r2SCAN meta-GGA gives the N3 W1 Y1(100) surface (Pnma, no. 62) a surface energy γ of 0.75 J/m².
r2SCAN+rVV10 gives (CO2)(TeF6) (Cmmm) a formation energy of -1.99 eV atom⁻¹.
r2SCAN+rVV10 gives Ga1 Na1 Te2 (P3m1, no. 156) a formation energy of -0.51 eV atom⁻¹.
HSE06 hybrid DFT gives Pb2MgTeO6 (R3) a theoretical minimum direct band gap of 4.38 eV.
r2SCAN+rVV10 predicts that Al2 As2 Ba1 (P63/mmc, no. 194) has a formation energy of -0.79 eV atom⁻¹.
r2SCAN meta-GGA gives Co1 Ir1 (R-3m, no. 166) a density of 16.27 g/cc, an energy of cohesion of 5.85 eV atom⁻¹ and an electronic DOS g(EF) of 1.09 per eV per atom.
r2SCAN meta-GGA predicts that the (001) surface of PdAu2O4 (Fddd) has a work function Φ of 6.03 eV.
In experiments on Cs1 Sb1 (P212121), the band gap is 0.8 eV. HSE06 hybrid DFT gives Cs1 Sb1 (P212121, no. 19) a theoretical electronic band gap of 1.11 eV.
r2SCAN meta-GGA gives the Ca5 Ge3 Y1(031) surface (Imm2, no. 44) a surface energy γ of 0.62 J/m².
r2SCAN+rVV10 predicts that the F1 N1 O4 Y4(0001) surface (P-3m1, no. 164) has an E_vac − E_VBM of 3.89 eV.
DFT (PBEsol) gives Li4Ta3Mo4Re3N16 (Amm2) a rigidity modulus of 178 GPa and an elastic modulus (E) of 435 GPa.
DFT-LDA predicts that Y2PdAu3 (P4mm) has a formation energy of -0.90 eV atom⁻¹.